Calculated properties

UHI2 in R3m; r²SCAN+rVV10 shifted to the HSE06 gap; long-wavelength index of refraction: 2.34; electronic part of the relative permittivity (εel): 5.47; real part of the complex refractive index at 589 nm: 2.64; long-wavelength birefringence: 0.094; optical anisotropy Δn (589 nm): 0.286; E_onset (direct absorption, α = 1/μm): 2.13 eV
K2OsO2(OH)4 in I4/mmm; r²SCAN shifted to the HSE06 gap; long-wavelength index of refraction: 2.02; electronic part of the relative permittivity (εel): 4.08; real part of the complex refractive index at 589 nm: 2.25; long-wavelength birefringence: 0.488; optical anisotropy Δn (589 nm): 0.331; E_onset (direct absorption, α = 1/μm): 1.82 eV
CuHgPaTe3 in P2_1/m; r²SCAN shifted to the HSE06 gap + SOC; long-wavelength index of refraction: 3.49; electronic part of the relative permittivity (εel): 12.2; real part of the complex refractive index at 589 nm: 3.61; long-wavelength birefringence: 0.463; optical anisotropy Δn (589 nm): 0.400; E_onset (direct absorption, α = 1/μm): 0.86 eV
W4O4(PO4)5 in Cc; r²SCAN+U shifted to the HSE06 gap; long-wavelength index of refraction: 1.89; electronic part of the relative permittivity (εel): 3.57; real part of the complex refractive index at 589 nm: 1.95; long-wavelength birefringence: 0.060; optical anisotropy Δn (589 nm): 0.072; E_onset (direct absorption, α = 1/μm): 1.30 eV